DFT results

| Crystal | System | Method | Remark | Result |
|---|---|---|---|---|
| OH-terminated α-cristobalite SiO₂(101) with 4.9 single Si-OH groups per nm² | band of the Si-O stretch of OH bonded to Si and Zn (one mode per cell) at the reacting site before the step Zn-O-H* + Hf(NMe2)4 → Zn-O-Hf(NMe2)3* + HNMe2 (earlier: ZnMe2 binds at O-H and loses Me as CH4, then H2O replaces the grafted group's Me with OH, releasing CH4), 1.6 nm² surface cell | DFT-PBEsol | - | average length of the stretching bonds 1.670 angstrom |
| amorphous InGaZnO₄ with a surface OH density of 6.9 nm⁻² | band of the O-H stretch of weakly hydrogen-bonded OH bonded to Ga (one mode per cell) at the reacting site before the step O-SiH2(NHtBu)* + H2O → O-SiH2(OH)* + tBuNH2 (earlier: SiH2(NHtBu)2 binds at O-H and loses NHtBu as tBuNH2), 1.2 nm² surface cell | rev-vdW-DF2 | one small patch, and a learned potential made the glass | average length of the stretching bonds 0.972 angstrom |
| NH₂/H-terminated Si(100)-(2×1) (one of each per dimer, all NH₂ on the same side of the dimer row) | band of the Hf-Cl stretch of Cl bonded to Hf (the lower in wavenumber of 2 such; one mode per cell) at the reacting site after the step N-H* + HfCl4 → N-HfCl3* + HCl, 1.2 nm² surface cell | r2SCAN+rVV10 | the product may have lower forms | average length of the stretching bonds 2.407 angstrom; longitudinal Cartesian force constant between the bonded atoms 8.9 eV/Å² |
| Si₀.₅Ge₀.₅(100) with OH on the Si atom and H on the Ge atom of every dimer, alternating sides along the row | band of the Si-O stretch of OH bonded to Si (mixed with the bend of OH bonded to Si; motion of the slab's own bonds; 2 modes per cell) at the reacting site after the step O-H* + SiMe3(NMe2) → O-SiMe3* + HNMe2, 1.2 nm² surface cell | r2SCAN+rVV10 | one random arrangement of the alloy; the product may have lower forms | average length of the stretching bonds 1.657 angstrom; longitudinal Cartesian force constant between the bonded atoms 24.4 eV/Å²; relative contribution of the named vibration to the band 56 % |
| clean (110) surface of molybdenum | band of the symmetric Mo-F stretch of F bonded to three Mo (3 modes per cell) at the reacting site after the step WF4* → WF3* + F* (earlier: WF6 dissociates at its bond to F, then the fragment gives F to the face), 1.1 nm² surface cell | r2SCAN+rVV10 | the product may have lower forms | average length of the stretching bonds 2.176 angstrom; longitudinal Cartesian force constant between the bonded atoms 6.0 eV/Å² |
| (0001)-oriented α-Al₂O₃ with a hydroxylated surface (15.3 bridging OH sites/nm²) | band of the symmetric Hf-O stretch of O bonded to C and Hf (mixed with the motion of the slab's own bonds; one mode per cell) at the reacting site after the step O-H* + Hf(OMe)4 → O-Hf(OMe)3* + MeOH, 1.4 nm² surface cell | r2SCAN+rVV10 | the product may have lower forms | average length of the stretching bonds 2.007 angstrom; longitudinal Cartesian force constant between the bonded atoms 13.9 eV/Å² |
| (2×2)-O/Ru(0001), 0.25 ML in hcp hollow sites | band of the antisymmetric W-F stretch of F bonded to Ru and W (one mode per cell) at the reacting site after the step WF6 → WF5* + F*, 1.0 nm² surface cell | rev-vdW-DF2 | the product may have lower forms | average length of the stretching bonds 1.982 angstrom |
| clean Ge(001)-2×1 | band of the antisymmetric Si-Cl stretch of Cl bonded to Si (mixed with the bend of GeH bonded to three Ge; 2 modes per cell) at the reacting site after the step SiH2Cl2(g) → SiHCl2* + H* (at the two atoms of one dimer (bare Ge and bare Ge)), 2.6 nm² cell | rev-vdW-DF2 | the product may have lower forms | average length of the stretching bonds 2.076 angstrom |
| bare Cu(110) | band of the symmetric C-H stretch of CH3 bonded to N (2 modes per cell) at the reacting site after the step SiMe3(NMe2) → SiMe3* + NMe2*, 1.1 nm² cell | r2SCAN+rVV10 | the product may have lower forms | average length of the stretching bonds 1.099 angstrom; longitudinal Cartesian force constant between the bonded atoms 27.7 eV/Å² |
| hydroxylated hexagonal La2O3(0001), with 10.0 OH per nm² | band of the O-H stretch of weakly hydrogen-bonded OH bonded to three La (the lower in wavenumber of 2 such; one mode per cell) at the reacting site before the step O-H* + O-HfCl3* → (O)2HfCl2* + HCl (earlier: HfCl4 binds at O-H and loses Cl as HCl), 1.2 nm² cell | rev-vdW-DF2 | one of several forms of this termination | average length of the stretching bonds 0.980 angstrom |
| amorphous Si3N4 with 4.3 NH2 and 4.3 NH per nm² | band of the Hf-N stretch of N bonded to two C and Hf (mixed with the torsion of CH3 bonded to N; one mode per cell) at the reacting site after the step N-H* + Hf(NMe2)4 → N-Hf(NMe2)3* + HNMe2, 1.2 nm² cell | rev-vdW-DF2 | one small patch, and a learned potential made the glass; the product may have lower forms | average length of the stretching bonds 2.081 angstrom |
| bare W(110) | band of the Mo-O stretch of O bonded to Mo and W (mixed with the W-O stretch of O bonded to Mo and W; one mode per cell) at the reacting site after the step MoO2Cl2 → MoOCl2* + O*, 1.1 nm² cell | rev-vdW-DF2 | the product may have lower forms | average length of the stretching bonds 1.896 angstrom |
| otherwise H-terminated Si₀.₇₅Ge₀.₂₅(001)-(2×1) | band of the symmetric Si-H stretch of SiH3 bonded to Si (2 modes per cell) at the reacting site after the step Si2H6(g) → SiH3* + SiH3* (at the two atoms of one dimer (bare Si and bare Si)), 2.4 nm² surface cell | DFT-PBEsol | the product may have lower forms | average length of the stretching bonds 1.501 angstrom |
| bare Al(111) | band of the Al-Cl stretch of Cl bonded to Al (one mode per cell) at the reacting site after the step MoCl5 → MoCl4* + Cl*, 1.1 nm² cell | r2SCAN+rVV10 | the product may have lower forms | average length of the stretching bonds 2.170 angstrom; longitudinal Cartesian force constant between the bonded atoms 10.2 eV/Å² |
| GaN(101̄0) surface with each top-layer Ga capped by one NH₂ and each top-layer N by one H | band of the N-H stretch of weakly hydrogen-bonded NH bonded to three Ga (one mode per cell) at the reacting site after the step N-H* + SiMe3(NMe2) → N-SiMe3* + HNMe2, 1.0 nm² surface cell | DFT-PBEsol | another conformer than in r2SCAN+rVV10; the product may have lower forms | average length of the stretching bonds 1.036 angstrom |
| hydroxylated monoclinic HfO₂(1̄11) with terminal and bridging OH densities of 2.3 and 2.3 nm⁻² respectively | band of the antisymmetric C-H stretch of CH3 bonded to In (4 modes per cell) at the reacting site after the step O-H* + InMe3 → O-InMe2* + CH4, 1.3 nm² surface cell | r2SCAN+rVV10 | the product may have lower forms | average length of the stretching bonds 1.092 angstrom |